DFT results

Task: estimate the GGA-PBEsol result for a neutral vacant oxygen site (site 2 of 2) in monoclinic GaLa$_2$NiO$_6$ (space group C2/m) (40-atom simulation cell) (remark: doubtful).
Answer: net spin magnetisation per cell 4 μB

Task: estimate the HSE06 result for a neutral vacant scandium site (site 2 of 2) in trigonal GaIn$_2$N$_6$Sc$_3$ (space group P$\bar{3}$m1) (36-atom simulation cell) (remark: doubtful).
Answer: net spin magnetisation per cell 1 μB

Task: estimate the r²SCAN result for a neutral vacant cadmium site (site 3 of 3) in trigonal Cd$_3$SSe$_5$Zn$_3$ (space group P3m1) (36-atom simulation cell) (remark: doubtful: the moment doesn't fit the electron count, so bands are partly filled on this k-mesh).
Answer: net spin magnetisation per cell 1.22 μB and maximum atom-resolved spin moment 0.156 μB

Q: What does TASK give for Bi substituting for Ta in NiTa2O6 (space group P42/mnm) (1 in 8)?
A: The net spin magnetisation per cell is 8.008 μB and the maximum atom-resolved spin moment is 1.715 μB.

Q: What does GGA-PBEsol give for a silicon-for-nitrogen substitution in cubic N$_2$O$_6$Zn (space group Pa$\bar{3}$) (sublattice concentration 1/8)?
A: The net spin magnetisation per cell is 0.995 μB and the maximum atom-resolved spin moment is 0.111 μB.

Task: estimate the r²SCAN result for Ru substituting for In in CdIn2O4 (space group I41/amd) (1 in 8) (remark: doubtful: the moment doesn't fit the electron count, so bands are partly filled on this k-mesh).
Answer: net spin magnetisation per cell 1.111 μB and maximum atom-resolved spin moment 0.829 μB

Task: estimate the WC result for a vanadium-for-indium substitution in Ni3Sn-type InNi$_3$ (25% V substitution).
Answer: net spin magnetisation per cell 0.000 μB and maximum atom-resolved spin moment 0.000 μB

Task: estimate the r2SCAN+D3(BJ) result for Cs6Na3Ir3O2Cl16 (space group P1) (middle pair).
Answer: net spin magnetisation per cell 2 μB, maximum atom-resolved spin moment 0.487 μB and pair association energy (negative favors association) -0.035 eV

Q: What does HSE06 give for a cobalt-for-silver substitution in monoclinic AgAuTe (space group C2/m) (sublattice concentration 1/8)?
A: The net spin magnetisation per cell is 1.784 μB and the maximum atom-resolved spin moment is 1.834 μB.

Task: estimate the GGA-PBEsol result for a nickel-for-manganese substitution in monoclinic Rb$_2$MnF$_4$ (rubidium tetrafluoromanganate(II)) (space group C2/m) (sublattice concentration 1/4) (remark: doubtful: it relaxed to a cell whose proportions differ from the given one's by over 8%).
Answer: net spin magnetisation per cell 2.997 μB and maximum atom-resolved spin moment 4.482 μB

Task: estimate the TASK result for Sb substituting for Mo (5-fold site) in TlMo2O2Cl7 (space group P-1) (1 in 8).
Answer: net spin magnetisation per cell 7.01 μB and maximum atom-resolved spin moment 0.996 μB

Task: estimate the LDA result for a germanium-for-gallium substitution in tetragonal ZnGa$_2$Se$_4$ (zinc gallium selenide) (space group P$\bar{4}$2m) (sublattice concentration 1/8) (remark: doubtful).
Answer: net spin magnetisation per cell 0.003 μB and maximum atom-resolved spin moment 0.000 μB

Task: estimate the r2SCAN+D3(BJ) result for an antimony-for-sulfur substitution (site 7 of 8) in trigonal S$_8$Sn$_3$Ti (space group P3m1) (sublattice concentration 1/24) (remark: doubtful: the moment doesn't fit the electron count, so bands are partly filled on this k-mesh).
Answer: net spin magnetisation per cell 0.750 μB and maximum atom-resolved spin moment 0.213 μB

Q: What does AK13 give for a molybdenum-for-iridium substitution in rhombohedral Ca$_4$IrO$_6$ (space group R$\bar{3}$c) (sublattice concentration 1/4)?
A: The net spin magnetisation per cell is 1 μB and the maximum atom-resolved spin moment is 0.400 μB.

Task: estimate the GGA-PBEsol result for a chromium-for-manganese substitution in rhombohedral Cl$_6$MnSnTl$_2$ (space group R$\bar{3}$) (sublattice concentration 1/4) (remark: not the ground state).
Answer: net spin magnetisation per cell 19 μB and maximum atom-resolved spin moment 4.366 μB

Task: estimate the r2SCAN+D3(BJ) result for a neutral Cl vacancy in VCl3 (space group P-31m) (24-atom cell).
Answer: net spin magnetisation per cell 13 μB and maximum atom-resolved spin moment 1.999 μB